We ran r2SCAN with semicore states on an O atom (bonded to 2 Ga and 1 Zn at 1.84 to 1.95 Å) in amorphous phase of In-Ga-Zn-O with 1:1:2 cation stoichiometry (defect-free, melt-quenched sample 7) (remark: such values missed their lab check; a learned potential made the glass) and found that its ¹⁷O quadrupolar coupling constant C_Q is 4.68 MHz.